Computed values

## CsMnAmSe$_{3}$ in Cmcm
r2SCAN+rVV10 results
c-axis hole effective mass: 0.60 m₀
hole eff. mass (b direction): 7.3 m₀
hole effective mass along [100]: 9.8 m₀

## CsK$_{2}$TlBr$_{4}$ in P2/m
r2SCAN+rVV10 results
effective hole mass along a direction tilted 2° from the normal to the a–b plane: 1.4 m₀
hole eff. mass (b direction): 4.9 m₀
m$_{h}$* (2° from a): 9.0 m₀